DFT (r2SCAN) gives YNi3Ga2 (P6/mmm, No. 191) an electron–phonon mass-enhancement parameter λ of 0.30, a partial λ of the lowest three phonon branches relative to λ_tot of 14 %, a superconducting transition temperature of 0.00 K, a superconducting critical temperature Tc (anisotropic calculation) of 0.00 K, a γ (with electron-phonon mass enhancement) of 8.5 mJ/(K² mol of formula units) and an electronic density of states N(EF) for both spin directions of 0.46 per eV per atom.